Within PBEsol on rescaled r2SCAN geometries, a free-standing 0.81 nm diameter [110] nanowire of Mo3Al in Pm-3n (24 atoms per repeat, as Al6Mo18, 300 K, current along the wire) (remark: not checked against measurements; functionals differ widely on its moments; its moments gain little, and may vanish with more k-points) is found to have a ballistic conductance of 1.96 G₀, a Sharvin conductance per unit cross section G_Sh/A of 0.296 ×10¹⁵ S/m², a ratio of ballistic conductance per cross-sectional area to that of the bulk of 0.611 and an electrical conductivity normalized to the bulk value for the same constant relaxation time of 0.135.

Within RPBE on rescaled r2SCAN geometries, an isolated [10-10] nanowire with a diameter of 0.56 nm, made of Re in P63/mmc (8 atoms/cell, 300 K, I ∥ wire axis) (remark: not checked against measurements) is found to have a ballistic conductance of 3.96 G₀, a Sharvin conductance per unit cross section G_Sh/A of 1.23 ×10¹⁵ S/m², a ratio of ballistic conductance per cross-sectional area to that of the bulk of 1.11 and an electrical conductivity normalized to the bulk value for the same constant relaxation time of 0.670.

Within r2SCAN, a free-standing 0.48 nm diameter [10-10] nanowire of Cu2Al3 in P-3m1 (9 atoms per repeat, as Al5Cu4, 300 K, current along the wire) (remark: not checked against measurements; partly reconstructed from the ideal cut) is found to have a ballistic quantum conductance at ΔE_F = -0.2 eV of 2.23 G₀, a ballistic quantum conductance at ΔE_F = -0.1 eV of 1.97 G₀, a ballistic quantum conductance at ΔE_F = +0.1 eV of 2.01 G₀ and a ballistic quantum conductance at ΔE_F = +0.2 eV of 2.28 G₀.

An isolated [100] nanowire with a diameter of 0.81 nm, made of Ni2Si in Pnma (periodic Ni16Si8 cell of 24 atoms, current parallel to the wire, at 300 K) was studied in RPBE on rescaled r2SCAN geometries (remark: not checked against measurements; partly reconstructed from the ideal cut; very sensitive to the Fermi level), where its ballistic quantum conductance at ΔE_F = -0.2 eV equals 3.19 G₀, its ballistic quantum conductance at ΔE_F = -0.1 eV equals 3.47 G₀, its ballistic quantum conductance at ΔE_F = +0.1 eV equals 4.02 G₀ and its ballistic quantum conductance at ΔE_F = +0.2 eV equals 5.47 G₀.

Within PBEsol on rescaled r2SCAN geometries, an isolated [100] nanowire with a diameter of 0.73 nm, made of PdSi in Pnma (periodic Pd8Si8 cell of 16 atoms, current parallel to the wire, at 300 K) (remark: not checked against measurements; partly reconstructed from the ideal cut) is found to have a ballistic conductance of 3.64 G₀, a Sharvin conductance per unit cross section G_Sh/A of 0.674 ×10¹⁵ S/m², a ratio of ballistic conductance per cross-sectional area to that of the bulk of 1.11 and an electrical conductivity normalized to the bulk value for the same constant relaxation time of 0.526.

Within RPBE on rescaled r2SCAN geometries, an isolated [100] nanowire with a diameter of 0.75 nm, made of Ru2Al3 in I4/mmm (periodic Al6Ru4 cell of 10 atoms, current parallel to the wire, at 300 K) (remark: not checked against measurements; functionals differ widely on its moments) is found to have a ballistic quantum conductance at ΔE_F = -0.2 eV of 5.25 G₀, a ballistic quantum conductance at ΔE_F = -0.1 eV of 4.83 G₀, a ballistic quantum conductance at ΔE_F = +0.1 eV of 5.00 G₀ and a ballistic quantum conductance at ΔE_F = +0.2 eV of 4.98 G₀.

A free-standing 0.94 nm diameter [100] nanowire of OsSi in Pm-3m (16 atoms per repeat, as Os8Si8, 300 K, current along the wire) was studied in r2SCAN (remark: not checked against measurements; magnetic here, unlike the bulk, perhaps spuriously; functionals differ widely on its moments; its moments gain little, and may vanish with more k-points), where its ballistic quantum conductance at ΔE_F = -0.2 eV equals 8.47 G₀, its ballistic quantum conductance at ΔE_F = -0.1 eV equals 7.81 G₀, its ballistic quantum conductance at ΔE_F = +0.1 eV equals 9.07 G₀ and its ballistic quantum conductance at ΔE_F = +0.2 eV equals 8.97 G₀.

An isolated [110] nanowire with a diameter of 1.57 nm, made of TaP in I41md (periodic Ta29P29 cell of 58 atoms, current parallel to the wire, at 300 K) was studied in PBEsol on rescaled r2SCAN geometries (remark: not checked against measurements; partly reconstructed from the ideal cut), where its ballistic conductance equals 5.41 G₀, its Sharvin conductance per unit cross section G_Sh/A equals 0.218 ×10¹⁵ S/m², its ratio of ballistic conductance per cross-sectional area to that of the bulk equals 4.02, its electrical conductivity normalized to the bulk value for the same constant relaxation time equals 1.41 and its G↑/(G↑ + G↓) in the ballistic limit (↑ = majority spin) equals 51 %.

An isolated [100] nanowire with a diameter of 0.94 nm, made of Al3Zr in I4/mmm (D0₂₃ structure, repeat unit Al12Zr4 (16 atoms), 300 K, transport along the nanowire axis) was studied in PBEsol + non-self-consistent spin-orbit coupling on rescaled r2SCAN geometries (remark: not checked against measurements; its moments gain little, and may vanish with more k-points; run without spin, though it may be magnetic), where its ballistic conductance equals 6.00 G₀, its Sharvin conductance per unit cross section G_Sh/A equals 0.679 ×10¹⁵ S/m², its ratio of ballistic conductance per cross-sectional area to that of the bulk equals 1.54 and its electrical conductivity normalized to the bulk value for the same constant relaxation time equals 0.618.

Within PBEsol on rescaled r2SCAN geometries, an isolated [10-10] nanowire with a diameter of 0.42 nm, made of Ti in P63/mmc (4 atoms/cell, 300 K, I ∥ wire axis) (remark: not checked against measurements) is found to have a ballistic conductance of 3.85 G₀, a Sharvin conductance per unit cross section G_Sh/A of 2.24 ×10¹⁵ S/m², a ratio of ballistic conductance per cross-sectional area to that of the bulk of 3.56, an electrical conductivity normalized to the bulk value for the same constant relaxation time of 3.51 and a G↑/(G↑ + G↓) in the ballistic limit (↑ = majority spin) of 48 %.

An isolated [0001] nanowire with a diameter of 2.05 nm, made of MoP in P-6m2 (periodic Mo37P36 cell of 73 atoms, current parallel to the wire, at 300 K) was studied in r2SCAN (remark: not checked against measurements; magnetic here, unlike the bulk, perhaps spuriously; functionals differ widely on its moments; its moments gain little, and may vanish with more k-points), where its ballistic quantum conductance at ΔE_F = -0.2 eV equals 18.4 G₀, its ballistic quantum conductance at ΔE_F = -0.1 eV equals 17.8 G₀, its ballistic quantum conductance at ΔE_F = +0.1 eV equals 18.2 G₀ and its ballistic quantum conductance at ΔE_F = +0.2 eV equals 17.8 G₀.

Within PBEsol on rescaled r2SCAN geometries, an isolated [110] nanowire with a diameter of 1.14 nm, made of PtAl2 in Fm-3m (periodic Al16Pt9 cell of 25 atoms, current parallel to the wire, at 300 K) (remark: not checked against measurements) is found to have a ballistic quantum conductance at ΔE_F = -0.2 eV of 7.40 G₀, a ballistic quantum conductance at ΔE_F = -0.1 eV of 9.17 G₀, a ballistic quantum conductance at ΔE_F = +0.1 eV of 6.11 G₀ and a ballistic quantum conductance at ΔE_F = +0.2 eV of 7.16 G₀.

Within r2SCAN, an isolated [111] nanowire with a diameter of 0.45 nm, made of OsAl in Pm-3m (periodic Al3Os3 cell of 6 atoms, current parallel to the wire, at 300 K) (remark: not checked against measurements; another spin state competes) is found to have a ballistic conductance of 4.00 G₀, a Sharvin conductance per unit cross section G_Sh/A of 1.99 ×10¹⁵ S/m², a ratio of ballistic conductance per cross-sectional area to that of the bulk of 1.44 and an electrical conductivity normalized to the bulk value for the same constant relaxation time of 1.40.

An isolated [100] nanowire with a diameter of 1.5 nm, made of Os2Al3 in I4/mmm (periodic Al24Os16 cell of 40 atoms, current parallel to the wire, at 300 K) was studied in PBEsol on rescaled r2SCAN geometries (remark: not checked against measurements; functionals differ widely on its moments; its moments gain little, and may vanish with more k-points), where its ballistic conductance equals 14.6 G₀, its Sharvin conductance per unit cross section G_Sh/A equals 0.642 ×10¹⁵ S/m², its ratio of ballistic conductance per cross-sectional area to that of the bulk equals 1.15 and its electrical conductivity normalized to the bulk value for the same constant relaxation time equals 0.761.

Within PBEsol on rescaled r2SCAN geometries, a free-standing 0.78 nm diameter [110] nanowire of ScAl in Pm-3m (12 atoms per repeat, as Al6Sc6, 300 K, current along the wire) (remark: not checked against measurements) is found to have a ballistic conductance of 1.26 G₀, a Sharvin conductance per unit cross section G_Sh/A of 0.205 ×10¹⁵ S/m², a ratio of ballistic conductance per cross-sectional area to that of the bulk of 0.537, an electrical conductivity normalized to the bulk value for the same constant relaxation time of 0.213 and a G↑/(G↑ + G↓) in the ballistic limit (↑ = majority spin) of 52 %.

Within RPBE on rescaled r2SCAN geometries, a free-standing 1.32 nm diameter [100] nanowire of ZrSi2 in Cmcm (30 atoms per repeat, as Zr10Si20, 300 K, current along the wire) (remark: not checked against measurements; partly reconstructed from the ideal cut) is found to have a ballistic conductance of 3.81 G₀, a Sharvin conductance per unit cross section G_Sh/A of 0.214 ×10¹⁵ S/m², a ratio of ballistic conductance per cross-sectional area to that of the bulk of 0.628 and an electrical conductivity normalized to the bulk value for the same constant relaxation time of 0.241.